Calculated properties

Within DFT-HSE06, the (010) face of BaSrMgAs₂ (space group No. 36) (slab thickness = 17.3 Å) is found to have a surface energy of 0.67 J/m².
Within r2SCAN+D4, the (112̄0) face of Ag₃Cu₂Al₃ (space group No. 156) (slab thickness = 7.1 Å) (remark: doubtful: it includes the strain energy of another functional's geometry) is found to have a surface energy of 1.21 J/m².
The (111) surface of Rh6Al2B (space group Fm-3m) (4.5 Å film) was studied in DFT-HSE06 (remark: doubtful: it includes the strain energy of another functional's geometry), where its surface energy equals 2.15 J/m².
The (110) face of K₃BP₂ (space group No. 15) (slab thickness = 6.2 Å) was studied in PET-OMat-S+D3(BJ) (machine-learned potential), where its surface energy equals 0.37 J/m².
The (010) face of CsHgBrI₂ (space group No. 11) (slab thickness = 16.8 Å) was studied in DFT-r2SCAN, where its surface energy equals 0.07 J/m².
Within DFT-HSE06, the (110) face of LaBi₂Sb₂ (space group No. 63) (slab thickness = 8.8 Å) (remark: doubtful: it includes the strain energy of another functional's geometry) is found to have a surface energy of 0.47 J/m².
The (100) face of RbKCaH₄ (space group No. 107) (slab thickness = 6.6 Å) was studied in DFT (LDA) (remark: doubtful: it includes the strain energy of another functional's geometry), where its surface energy equals 0.38 J/m².
The (101) face of Mg₄AgGa₅ (space group No. 123) (slab thickness = 6.0 Å) was studied in SevenNet-0 (machine-learned potential) (remark: doubtful: the cells may differ in a second way, such as a distortion that only some of them made, so their differences needn't come from the stated change), where its surface energy equals 0.54 J/m².
Within DFT-PBEsol, the (100) face of CsBi₂F₇ (space group No. 65) (slab thickness = 10.9 Å) is found to have a surface energy of 0.25 J/m².
The (010) face of YWO₄ (space group No. 15) (slab thickness = 16.4 Å) was studied in SG4 (remark: doubtful: it includes the strain energy of another functional's geometry), where its surface energy equals 0.76 J/m².
The (100) surface of LaY2Sc2 (space group P4/mbm) (9.1 Å film) was studied in vdW-DF3-opt1 (remark: doubtful: it includes the strain energy of another functional's geometry), where its surface energy equals 1.03 J/m².
Within WC, the (101) face of PtCuGa₄ (space group No. 123) (slab thickness = 10.1 Å) (remark: doubtful: it includes the strain energy of another functional's geometry) is found to have a surface energy of 1.15 J/m².